{"compound": "S4Sc3", "space_group": "I4/mmm, no. 139", "method": "r2SCAN", "⟨q_Bader⟩(Sc) [e]": 1.79, "⟨q_Bader⟩(S) [e]": -1.34}